Computed values

[MACE-MPA-0 (machine-learned potential)] monoclinic Ir2PtNiSi4 in #6, point defect Sb_Si (site 2 of 4), 1 of 16 replaced: ΔE_sub = 1.44 eV
[r2SCAN meta-GGA] trigonal HfZr2N3 in #164, point defect Pb_Zr, 1 of 8 replaced: ΔE_sub = 6.86 eV
[PET-OMat-S (machine-learned potential)] orthorhombic AgCuAs2Te2 in #31, point defect Br_Te (next to 3 Ag and 1 As), 1 of 8 replaced: ΔE_sub = -0.19 eV
[DFT (PBEsol)] rhombohedral ZnTlGaO4 in #160, point defect Fe_Zn, 1 of 4 replaced (remark: doubtful): ΔE_sub = 0.78 eV
[r2SCAN meta-GGA] HfTiSe4 in Pc, Sb substituting for Se (site 3 of 4), 1 in 16: ΔE_sub = 2.01 eV
[DFT-LDA] Pt2SSe3 in P3m1, Br substituting for Se (site 1 of 3), 1 in 12 (remark: doubtful: it includes the strain energy of another functional's geometry): ΔE_sub = 0.35 eV
[r2SCAN meta-GGA] rhombohedral W2CTa in #166, point defect In_Ta, 1 of 7 replaced: ΔE_sub = 0.38 eV
[DFT (PBE)] SnGeSeTe in R3m, Sb substituting for Te, 1 in 7 (remark: doubtful): ΔE_sub = 0.77 eV
[AM05] trigonal Mg2Zn2S3Se in #156, point defect Br_Se, +1.6% biaxial strain in the (0001) plane (indexed on the ordered cell), 1 in 4 (remark: doubtful: it includes the strain energy of another functional's geometry): ΔE_sub = 1.48 eV
[DFT (PBE)] Li2PtH4 in I4/mmm, In substituting for Pt, 1 in 4 (remark: doubtful: it includes the strain energy of another functional's geometry): ΔE_sub = 3.13 eV
[DFT-LDA] rhombohedral GaBP2 in #160, point defect Mg_Ga, 1 of 7 replaced: ΔE_sub = 0.78 eV
[PET-OMat-S (machine-learned potential)] hexagonal HfB2, point defect Cl_B, 1 of 16 replaced: ΔE_sub = 7.21 eV